DFT results

Calculations on lithium orthoantimonate (Li₃SbO₄) (I4/mmm, #139) (on the lattice of Li3UO4) with r²SCAN yield a hole effective mass (harmonic mean over directions) of 1.917 m_e.

With r²SCAN, we obtain for lithium trisilicate (Li₂Si₃O₇) (Pbcm, #57) (+1.6% uniaxial strain along [100]) (remark: doubtful) a hole effective mass (harmonic mean over directions) of 4.401 m_e.

With r²SCAN, we obtain for tantalum(V) oxide (Ta₂O₅) (C2/m, #12) (-1.5% biaxial strain in the (010) plane) a hole effective mass (harmonic mean over directions) of 1.263 m_e, a strain energy of 4.064 meV/atom and an average in-plane stress (σxx + σyy)/2 (tensile > 0) of -2.212 GPa.

With r2SCAN+rVV10, we obtain for Sc2ZnGeO5 (P3m1) a hole effective mass (harmonic mean over directions) of 2.130 m_e and an optical transition energy (median) of 6.706 eV.